* Al3Ba [No. 63]: r2SCAN B0 48 GPa
* GeNbSe [P4/nmm]: r2SCAN B0 49 GPa
* Li2In3Ge3 [I-4m2]: PBEsol B0 47 GPa
* Pt2ZnTe2 [No. 166]: r²SCAN+D4 B0 71 GPa
* SnIn3Ni2O8 [No. 12]: r2SCAN B0 159 GPa
* Mg3CdZn2Te6 [Cm]: r²SCAN+rVV10 B0 43 GPa
* Pt3AgO6 [No. 65]: r2SCAN B0 215 GPa
* CdZnGeSiAs4 [I-4]: r2SCAN B0 68 GPa